DFT results

Formula & Space group & System & Theory & Remark & Result \\
\hline
3C-SiC & F4̄3m, No. 216 & point defect Nᵢ, net spin 1 μB at charge 0 and 0 μB at charge -1 & HSE06 & a lower electronic state was found; such values missed their lab check & lattice relaxation energy in charge state 0, starting from the relaxed structure of charge state -1 0.80 eV; S_HR in charge state 0, from the geometry of charge state -1 20; effective phonon frequency ħΩ for charge state 0 in the 0/-1 configuration coordinate diagram 38 meV; lattice relaxation energy in charge state -1, starting from the relaxed structure of charge state 0 1.03 eV; S_HR in charge state -1, from the geometry of charge state 0 17; effective phonon frequency ħΩ for charge state -1 in the 0/-1 configuration coordinate diagram 58 meV \\
α-quartz SiO₂ & - & Zr(Si)-Vac(O) pair, net spin 0 μB at charge +2 and 1 μB at charge +1, in a metastable form at charge +1 & r2SCAN & it has rearranged away from the named sites; one charge is never the lowest (negative U); an unsure charge correction; such values missed their lab check & lattice relaxation energy in charge state +2, starting from the relaxed structure of charge state +1 1.26 eV; lattice relaxation energy in charge state +1, starting from the relaxed structure of charge state +2 1.83 eV \\
zinc-blende GaAs & F4̄3m, No. 216 & Sn(Ga)-Vac(As) pair, net spin 0 μB at charge 0 and 1 μB at charge -1 & DD-r2SCAN & the same atoms are lower as another defect; such values missed their lab check & lattice relaxation energy in charge state 0, starting from the relaxed structure of charge state -1 0.30 eV; S_HR in charge state 0, from the geometry of charge state -1 26; effective phonon frequency ħΩ for charge state 0 in the 0/-1 configuration coordinate diagram 11 meV; lattice relaxation energy in charge state -1, starting from the relaxed structure of charge state 0 0.49 eV; S_HR in charge state -1, from the geometry of charge state 0 39; effective phonon frequency ħΩ for charge state -1 in the 0/-1 configuration coordinate diagram 12 meV \\
monoclinic HfO2 & P21/c & Sr on Hf's site next to interstitial Li, net spin 0 μB at charge +1 and 1 μB at charge 0 & r2SCAN & one charge is never the lowest (negative U); such values missed their lab check & lattice relaxation energy in charge state 0, starting from the relaxed structure of charge state +1 4.12 eV \\
monoclinic Ga₂O₃ & - & point defect Na(Ga), on the Ga site with 6 O neighbours at a mean 2.00 Å, net spin 1 μB at charge +1 and 0 μB at charge 0 & HISS & such values missed their lab check & lattice relaxation energy in charge state +1, starting from the relaxed structure of charge state 0 1.38 eV; S_HR in charge state +1, from the geometry of charge state 0 38; effective phonon frequency ħΩ for charge state +1 in the +1/0 configuration coordinate diagram 32 meV; lattice relaxation energy in charge state 0, starting from the relaxed structure of charge state +1 1.50 eV; S_HR in charge state 0, from the geometry of charge state +1 36; effective phonon frequency ħΩ for charge state 0 in the +1/0 configuration coordinate diagram 37 meV \\
wurtzite AlN & - & point defect Se(N), net spin 0 μB at charge +1 and 1 μB at charge 0 & HSE06 & such values missed their lab check & lattice relaxation energy in charge state +1, starting from the relaxed structure of charge state 0 1.36 eV; S_HR in charge state +1, from the geometry of charge state 0 26; effective phonon frequency ħΩ for charge state +1 in the +1/0 configuration coordinate diagram 48 meV; effective phonon frequency ħΩ for charge state 0 in the +1/0 configuration coordinate diagram 49 meV; photoluminescence linewidth at 0 K for recombination of a valence-band hole with the defect in charge state 0 0.66 eV \\
α-Al2O3 & R-3c & As on Al's site, net spin 0 μB at charge +2 and 1 μB at charge +1 & r2SCAN & one charge is never the lowest (negative U); such values missed their lab check & lattice relaxation energy in charge state +2, starting from the relaxed structure of charge state +1 1.82 eV; S_HR in charge state +2, from the geometry of charge state +1 24; effective phonon frequency ħΩ for charge state +2 in the +2/+1 configuration coordinate diagram 71 meV; lattice relaxation energy in charge state +1, starting from the relaxed structure of charge state +2 2.05 eV; S_HR in charge state +1, from the geometry of charge state +2 28; effective phonon frequency ħΩ for charge state +1 in the +2/+1 configuration coordinate diagram 68 meV \\
HfSiO4 & I41/amd & Fe on Hf's site, net spin 6 μB at charge 0 and 5 μB at charge -1 & r2SCAN & the spin is unsure; from an extrapolated curve; such values missed their lab check & lattice relaxation energy in charge state 0, starting from the relaxed structure of charge state -1 0.34 eV; S_HR in charge state 0, from the geometry of charge state -1 4.4 \\